crystal; symmetry; case; theory; elastic modulus E in the small-strain limit [GPa]
Al3Sc; Pm-3m; L12 structure, in compression along [110], other stresses relaxed; DFT (r2SCAN); 198